DFT results

Q: What does rev-vdW-DF2 give for the reaction Ti(NH2)Cp2* → TiCp2* + NH2* on N/Ti-terminated TiN(100)?
A: The stretched Ti-N bond length in the TS geometry (bond breaking) is 3.25 angstrom, the magnitude of the TS imaginary frequency with the slab atoms held fixed is 196 cm⁻¹, the net Bader charge of the adsorbate at the transition state is -0.67 e and the zero-point vibrational energy correction to the forward reaction barrier is -0.04 eV.

Q: What does rev-vdW-DF2 give for the reaction Ti(N(CH3)2)2Cl2* → Ti(N(CH3)2)Cl2* + N(CH3)2* on Al-terminated Al3Ti(110) precovered with 17.9 Ti per nm² (slab area 1.4 × 10⁻¹⁴ cm² per cell) (remark: the surface itself rearranges; the program warned about an electronic state)?
A: The stretched Ti-N bond length in the TS geometry (bond breaking) is 2.78 angstrom, the magnitude of the TS imaginary frequency with the slab atoms held fixed is 48 cm⁻¹ and the zero-point vibrational energy correction to the forward reaction barrier is -0.02 eV.